Simulation summary

DFT-PBEsol gives a (112̄6)-oriented ScHf₂NbCo₈ surface (R3m) (NM calculation) a surface energy of 2.71 J/m2.
DFT-r2SCAN gives orthorhombic lithium superoxide a shear modulus of 38 GPa and a Young's modulus of 93 GPa.
DFT-r2SCAN predicts that La4N3F (Cmmm) has a phonon-limited resistivity at 300 K along the best direction in r2SCAN, with any correction for spin-orbit coupling of 27.45 μΩ cm.
r2SCAN, without spin-orbit coupling, over all directions predicts that RbAlP (C2/m) has a mean electron mass of 0.53 m_e.
DFT-r2SCAN predicts that Pb₃(BO₃)₂ (C2/m) has a calculated band gap of 3.21 eV.
AMSET without the carriers' screening of phonons (r2SCAN's bands fitted to HSE06's, with spin-orbit coupling) gives clinopyroxene MgGeO3 (C2/c) a share of polar phonons in the pure crystal's scattering of holes at 300 K of 93 %, a ratio of the best axis's peak power factor with holes at 300 K by AMSET to the worst axis's at that doping of 6.2, a peak power factor with holes at 300 K by AMSET along the best axis of 5.1 μW/(cm K²), a conductivity with 10¹⁹ holes per cm³ at 300 K by AMSET of 8 S/cm and a mobility with 10¹⁹ holes per cm³ at 300 K by AMSET of 5 cm²/(V s).
Boltzmann equation in r2SCAN gives AgZnInTe₃ (Cm) a share of the lattice thermal conductivity that is tunnelling between modes at 300 K by the Boltzmann equation in r2SCAN of 2.43 %, a ratio of the lattice thermal conductivity in r2SCAN at 300 K in the best direction to that in the worst of 1.25, a lattice thermal conductivity in r2SCAN at 300 K in the worst direction of 2.28 W/(m K), a mean width of the phonons, as a share of their frequency, in r2SCAN at 300 K of 2.7 % and a mean lattice thermal conductivity at 300 K by the Boltzmann equation in r2SCAN of 2.54 W/(m K).
Meep, on r2SCAN predicts that FePt₂ (I4/mmm) has a wire-grid extinction ratio at 193 nm of 15.9 dB and a wire-grid transmittance at 193 nm of 26 %.
In experiments on AgCd2GaSe4 (phase not stated), the band gap is 1.74 eV (77 K, approximate value). DFT-HSE06 predicts that AgCd₂GaSe₄ (Cm) has a calculated band gap of 0.67 eV.
DFT-r2SCAN predicts that a (112̄0)-oriented HgBi₂ surface (P3̄m1) has a work function of 4.06 eV.
DFT-PBEsol predicts that La₅Bi₄Se (Immm) has a density of 7.94 g/cm³, an energy above competing phases of 15 meV/atom and a states at Fermi level of 0.32 per eV per atom.
an optimally tuned hybrid (PBE-based) gives SrReN₃ (C2/c) a tuned share of exact exchange at short range of 16.2 % and a spread of the Wannier function that it's tuned on of 1.92 Å².
r2SCAN+rVV10 gives Dy3Se2 (R-3m) a ratio of the second-greatest to the greatest of the three principal plasma energies of 0.92, a share of sunlight that a flat surface absorbs of 48 %, a transmittance of daylight through a film 10 nm thick of 48 %, a plasmonic quality −ε1/ε2 at 633 nm of 0.42, a reflectance at 633 nm of 55 % and a contrast of the reflectance between polarisations at 633 nm of 6 points.
DD-RSH-CAM with spin-orbit coupling gives NaPb₂BiO₆ (R3) a calculated excess of the least direct gap over the band gap by DD-RSH-CAM of 0.61 eV.
DFT-r2SCAN predicts that ordered Mg₀.₅Hg₀.₅Se (I4̄2d) (temperature: 300) has a lattice thermal conductivity in its best direction at 300 K by the Boltzmann equation in r2SCAN of 0.83 W/(m K), a mean lattice thermal conductivity with one isotope of each element at 300 K by the Boltzmann equation in r2SCAN of 0.76 W/(m K), a share of the heat-carrying phonons' scattering that is by four-phonon collisions in r2SCAN at 300 K of 35.8 %, a free path beyond which half of the heat is carried at 300 K by the Boltzmann equation in r2SCAN of 23.5 nm, a lattice thermal conductivity along a at 300 K by the Boltzmann equation in r2SCAN of 0.71 W/(m K) and a lattice thermal conductivity along b at 300 K by the Boltzmann equation in r2SCAN of 0.71 W/(m K).
rev-vdW-DF2 gives KCuSe₂ (Pnma) a volume of 23.7 Å³/atom.